Task: estimate the r2SCAN with half a core hole result for an O atom (neighbours Ga at 1.82 Å (which has 4 O), In at 2.15 Å (6 O), In at 2.18 Å (5 O)) in low-density amorphous structure of InGaZnO4 at 5.24 grams per cubic centimetre (undefected host, quenched structure no. 4, broadening width 1 eV, energies corrected to reproduce the experimental peak in ZnO) (remark: such values missed their lab check; a learned potential made the glass).
Answer: O K-edge absorption onset at a cross section of 0.25 Mb 531.88 eV, centroid energy of the O K-edge absorption spectrum between 528 and 548 eV 538.85 eV, location of the 1st of 3 maxima in the O K-edge absorption cross-section 534.0 eV, energy of the 2nd of 3 maxima in the oxygen K-edge X-ray absorption spectrum 536.8 eV and energy position of peak 3 of 3 in the O K-edge absorption spectrum 544.4 eV